Compound & System & Method & Remark & ¹¹⁵In quadrupole coupling C_Q (eQV_zz/h) [MHz] \\
\hline
InGaZnO4 (amorphous, low density, 5.53 g/cm³) & In atom (bonded to 5 O at 2.08 to 2.17 Å), non-defective cell, melt-quench realization 6 & LAK on r2SCAN geometries & such values missed their lab check, which had only other elements; a learned potential made the glass; the sign means little, as η is near 1 & 128 \\